Calculated properties

| Formula | Space group | Case | Functional | Remark | Result |
|---|---|---|---|---|---|
| polar Pca2₁ HfO₂ containing Mg on 3.12% of cation sites together with compensating O-site vacancies on 1.56% of O sites | - | (001) layer strained biaxially by +3%, random alloy modelled by a single Hf₃₁MgO₆₃ SQS, no domain walls, long axis as 1 and polarization direction as 3, fluorite taken as the nonpolar reference | DFT (LDA) | not checked against measurements | elastic constant C11 237 GPa; elastic constant C22 357 GPa; elastic constant C33 343 GPa; elastic constant C23 105 GPa; elastic constant C13 72 GPa; elastic constant C12 61 GPa |
| bixbyite indium(III) oxide | Ia-3, cubic | v_In, charge +1, spin 1, on the In site with 6 O at a mean 2.19 Å, about C1 symmetry, nucleus: O with 3 In at 2.17 to 2.29 Å, with the most spin | PBEsol on HSE06 geometries | a lower, rearranged state exists; the state is in doubt | isotropic ¹⁷O hyperfine coupling a -9.92 MHz; axial ¹⁷O hyperfine coupling b (A∥ = a + 2b) -38.7 MHz; quadrupole coupling eQVzz/h of ¹⁷O -6.49 MHz; net spin on the atom (in its Voronoi cell) 0.548 electrons |
| thermal atomic layer deposition of Ru on Ru(10-15) using RuCp2 and H₂ | - | doses: 10 Pa for 2 s then 100 Pa for 10 s, with 5 s purges | a mean-field microkinetic model on r²SCAN+rVV10//rev-vdW-DF2 (worse than guessing on published processes) | this model missed its lab check; every site acts as a step edge in the model; the precursor already loosens a ligand as it lands; the model has no sink for the precursor's carbon, so any that stays limits growth; self-limited growth, with solid C favoured | net Ru growth per cycle (400 °C) 0.22 atoms/nm² |
| subsurface P_i in TiSi₂(111) (C54 phase, Si termination) | - | axes a < b < c, 1.5 P atoms/nm², most stable site up to 2.15 Å deep | RPBE on rescaled rev-vdW-DF2 geometries | the same calculation in rev-vdW-DF2 missed its lab check on pure metals; the clean surface is partly reconstructed; a host atom moved far off its site; metastable, as a structure with a displaced host atom lies over 1 eV lower | absorption energy (P taken from gaseous PH3 minus 3/2 H2, negative if exothermic) 1.71 eV; energy relative to P on the surface 2.22 eV |
| LuCd2 | P6/mmm | r2SCAN structure | LAK | the lattice has imaginary phonons at 295 K in one or more functionals | product ρλ of resistivity and mean free path (constant mean free path, along a) 13.1 ×10⁻¹⁶ Ω m²; product ρλ of resistivity and mean free path (constant mean free path, along c) 7.67 ×10⁻¹⁶ Ω m²; product ρλ of resistivity and mean free path (constant mean free path, from the conductivity's mean over directions) 10.6 ×10⁻¹⁶ Ω m² |
| clean silicon (001) surface with a 2×1 reconstruction | - | reaction NH3(g) → NH2* + H* (dissociative adsorption; NH2 goes to the Si atom and H to the Ge atom) at the two atoms of one dimer (bare Si and bare Ge), 2.36 nm² slab cell | transition-state theory on HSE06-D3(BJ)//r²SCAN+rVV10 | r2SCAN+rVV10 missed its lab check on barriers | log10 of the rate of crossing the barrier in s⁻¹ (from the gas at 1 Torr, per free site, 600 °C) 4.3; log10 of the rate of crossing the barrier in s⁻¹ (from the gas at 1 Torr, per free site, 800 °C) 3.9; log10 of the rate of crossing the barrier in s⁻¹ (from the gas at 1 Torr, per free site, 1000 °C) 3.8; log10 of the rate constant of crossing the barrier in s⁻¹ (from the adsorbed state, 400 °C) 4.0; log10 of the rate constant of crossing the barrier in s⁻¹ (from the adsorbed state, 600 °C) 6.0; log10 of the rate constant of crossing the barrier in s⁻¹ (from the adsorbed state, 800 °C) 7.3 |
| reaction AlCpI* → AlI* + (Cp)* on Al/Co-terminated CoAl(110) | - | - | r²SCAN+rVV10//rev-vdW-DF2 | this method puts whole depositions too far uphill; the slab's lower magnetic state isn't used | reaction energy (each species adsorbed separately) 0.28 eV |
| the aqueous cleavage of the Hf-N bond of Hf(OH)3-NHHf(OH)3 (a cluster model of the oxidised surface of a nitride of Hf) by HF with H3O⁺ | - | 3 further explicit waters, etchant at 1 mol/L, its parts already together, a path on which the metal first binds the new group | PBE0-D3(BJ)/SMD//B3LYP-D4 | this method missed its lab check; the change with temperature is unreliable; rough, as its top isn't a saddle; the metal has fewer neighbors than in many solids, so may react far more easily than its film; the metal may hold too few waters; ωB97M-V's barriers on metals are below measured ones; forms with a further bridge, which can be much lower, were left out | log10 of the Eyring rate per bond in s⁻¹ (80 °C, 1 mol/L of preassociated etchant) 3.8 |
| (101) face of alpha-cristobalite SiO₂ carrying 4.9 hydroxyls per square nanometre as single silanols | - | Cl atom (in C3H7Cl3MoO; bonded to Mo; accepting an H bond from O; one of 3 alike) of the adsorbed product of the step O-MoCl4* + iPrOH → O-MoCl3(OiPr)* + HCl (earlier: MoCl5 binds at O-H and loses Cl as HCl), surface concentration Γ = 0.61 nm⁻² | HSE06 ΔSCF on r²SCAN+rVV10 geometries | not checked against measurements; the product may have lower forms | core-level Cl 2p3/2 binding-energy shift (relative to Cl bonded to H in gaseous HCl) -2.91 eV |
| N on O's site in amorphous In-Zn oxide (In:Zn = 1:5) | - | at an O site originally bonded to Zn at 1.96 Å, Zn at 1.99 Å, Zn at 2.01 Å, Zn at 2.09 Å | HSE06 (relaxed in HSE06) | a learned potential made the glass; not checked against measurements, and a related check on crystals missed; one site in one model | effective correlation energy U -0.32 eV |
| ZnEt2 adsorbed on fluorinated monoclinic HfO2(-111), with 18.3 F per nm² | - | adsorbed without dissociation, 0.76/nm² | ωB97M-V//r²SCAN+rVV10 | not checked against measurements; the surface is metastable, as it has a lower form; a bond of the surface opens | adsorption energy (negative if bound) -0.63 eV |
| θ-CuAl₂(001) slab with one Mg atom substituted at the Cu site 3.5 Å below its Al-terminated surface | - | - | r²SCAN+rVV10 on rescaled rev-vdW-DF2 geometries | the same calculation in rev-vdW-DF2 missed its lab check on pure metals | substitution energy (Mg taken from solid Mg, Cu returned to solid Cu) 1.92 eV |
| one Ta atom on a substrate-free 1T-HfS₂ single layer with an isolated S vacancy in the upper atomic plane of S | - | relaxed adsorption geometry, approach from above, periodic sheet of 47 atoms | r²SCAN+rVV10 | - | highest filled level relative to the vacuum (on the atom's side) -5.31 eV; lowest empty level relative to the vacuum (on the atom's side) -4.73 eV |
| amorphous InGaZnO4 (cooled at 3 K/ps) | - | O atom (bonded to 2 In, 1 Ga and 1 Zn; 2.81 Å from the defect) at interstitial H (charge -1; as H on metal; nearest metals In at 1.9 Å, In at 2.0 Å, Ga at 2.7 Å, Ga at 2.8 Å and Zn at 3.0 Å) | LAK on r²SCAN geometries | such values missed their lab check; a learned potential made the glass; usually not the lowest form at this charge; the sign means little, as η is near 1 | quadrupole coupling C_Q of ¹⁷O 2.05 MHz |
| alpha-Al2O3 | R-3c | As on Al's site, charge -2, atom: As with 3 O at 2.00 Å, part of the defect | PBEsol ΔSCF on r²SCAN geometries | such values missed their lab check | core-level As 3d binding-energy shift (relative to As on Al's site at charge +2) -5.92 eV |
| cubic aluminum arsenide | - | As vacancy, net charge +1 per defect, number density 1 x 10^20/cm^3, scattering by free charge carriers excluded | PBEsol (partly with r²SCAN force constants) + T-matrix and Boltzmann transport | the same calculation in r2SCAN missed its lab check on dopants that give free carriers; the defect's scattering is probably a little low; a lower structure may have been missed; this charge state may not be the stable one; rough, as an atom is too loosely held to be harmonic | reduction of the lattice thermal conductivity at 300 K 77 %; added thermal resistivity at 300 K 48 m K/kW |
| CH₃NCH* → CH₃N* + CH* on Si-terminated Mo₃Si(110) | - | - | harmonic transition-state theory on r²SCAN+rVV10//rev-vdW-DF2 | the same calculation in rev-vdW-DF2 missed its lab check on barriers | log10 of the forward rate constant in s⁻¹ (200 °C) 3.8; log10 of the forward rate constant in s⁻¹ (300 °C) 5.5; log10 of the forward rate constant in s⁻¹ (400 °C) 6.7; log10 of the backward rate constant in s⁻¹ (300 °C, per site at unit coverages) 3.1 |
| two-atom system of uncharged F and Sb in free space | - | lowest-lying state found, rV(r)/(Z_1Z_2) in atomic units | scalar-relativistic r²SCAN | not checked against measurements | screening function (1.8 Å apart) -0.00111 |
| 4H-silicon carbide | - | Zrᵢ, ground-state configuration along the migration path | DFT (r2SCAN) | not checked against measurements | lowest principal value of the elastic dipole (positive if it expands the crystal) (charge +4, Fermi level at the valence band top) 19.6 eV; middle principal value of the elastic dipole (positive if it expands the crystal) (charge +4, Fermi level at the valence band top) 37.6 eV; highest principal value of the elastic dipole (positive if it expands the crystal) (charge +4, Fermi level at the valence band top) 37.6 eV |
| silicon oxycarbide (amorphous, 9 at% C, 0 at% H, model formula Si₄₂C₁₀O₆₄) | - | reaction Si-C + NH3 → Si-NH2 + H-C of one molecule with one Si-C bond, Si–C 1.89 Å, one bond taken as typical, target Si linked to 2 O and 2 C, outgoing C linked to 4 Si at 84°/103°/112° to the bond | PBE0-D3(BJ) on r²SCAN+rVV10 geometries | barely checked against measurements; the glass is a bond-switching model; other bonds change too; probably about 0.2 eV too low, to judge by coupled cluster on molecules; includes the molecule's move from another atom, where it may react more easily | activation barrier (from the molecule's lowest state beside the bond) 3.00 eV |
| transition state in the aqueous cleavage of the Si-O bond of Si(CH3)3-OSi(OH)3 (a cluster model of a silylated oxide or low-k film) by HF with H3PO4 | - | 3 further explicit waters, etchant at 1 mol/L, its parts already together, direct path with no adduct; at this point: Si-F forms, Si-O breaks and 2 H transfers | ωB97M-V/SMD//B3LYP-D4 | - | Si-O Wiberg bond order (bond to the leaving group) 0.32; intrinsic atomic orbital charge on the central Si 1.54 e; intrinsic atomic orbital charge on the leaving O -0.97 e; Si-F Wiberg bond order (forming bond) 0.38 |
| pre-reaction complex of the gas-phase ligand exchange AlF₃ + Si₂H₆ → AlHF₂ + SiH₃SiH₂F | - | multiplicity = 1 | PW6B95-D3(BJ)//ωB97X-D3(BJ) | not checked against measurements | enthalpy at 298 K relative to the separated reactants -44.4 kJ/mol |
| FSG dielectric (SiOF) with [F] = 7 at.% (Si₃₆F₈O₆₈) | - | one NO molecule, lowest-energy site in one cell, centered 3 Å from the nearest atom of the pristine glass, shortest contact N–O 3.03 Å | PBE0-D3(BJ) on r²SCAN+rVV10 geometries | not checked against measurements; the glass is a bond-switching model; the search can miss sites where the gas takes an electron or reacts | solution energy (from the free gas, negative if bound) -0.27 eV |
| one Zr atom adsorbed on freestanding graphene with an SW defect | - | where the adatom comes to rest | r²SCAN+rVV10 | the atom heals the defect | Bader charge of Zr 0.84 e; Hirshfeld moment of Zr 2.46 μB; net spin moment 3.25 μB; shortest Zr-C distance 2.47 Å |